DFT results

compound  symmetry  case  theory  remark  result
rhombohedral Sn₂TiTe₆  R3̄, No. 148  -  rVV10  doubtful: it relaxed to a cell whose proportions differ from the given one's by over 8%  B0 39 GPa
OsGa3  P42/mnm  -  HSE06 hybrid DFT  -  theoretical bandgap 1.18 eV
cubic YSc₃Pt₄Sb₄  P4̄3m, No. 215  -  DFT (PBEsol)  -  volume per atom 21.5 Å³/atom
MgIr2Sn2  P-3m1  +0.75% biaxial strain in the (11-20) plane  r2SCAN meta-GGA  -  volume per atom 18.9 Å³/atom